{"formula": "oxygen-vacancy–fluorine complex near the interface of o-HfO₂(100) grown on a-SiO₂", "case": "0.7 Å into the orthorhombic HfO2 from interface 1", "xc": "TASK", "remark": "one site in one model; shallow levels aren't counted", "thermodynamically stable charge state at E_F = E_VBM of orthorhombic HfO₂ [e]": 1, "lowest-energy charge state with the Fermi level at the conduction-band minimum of orthorhombic HfO₂ [e]": -1}